Computed values

| compound | symmetry | system | method | remark | principal ¹³C hyperfine value (smallest in size) [MHz] | principal ¹³C hyperfine value (middle in size) [MHz] | principal ¹³C hyperfine value (largest in size) [MHz] | core-polarization part of the isotropic ¹³C hyperfine coupling [MHz] |
|---|---|---|---|---|---|---|---|---|
| carbon (C) | No. 227 | substitutional Be atom neighboring a substitutional Mg atom, charge 0, spin 1, about C3v symmetry, nucleus: C with 4 C at 1.49 to 1.55 Å, 1.49 Å from the atom with the most spin, mean of 3 alike | HSE | - | -6.87 | -8.80 | -9.31 | 0.66 |
| 3C-silicon carbide | - | Si self-interstitial, 3C polytype, charge +2, spin 1, about C3v symmetry, nucleus: C with 4 Si at 1.88 to 1.89 Å, 5.67 Å from the atom with the most spin, mean of 9 alike | HSE | the ground state is unsure; the cell is far too small for this state | 7.64 | 7.67 | 7.77 | 0.40 |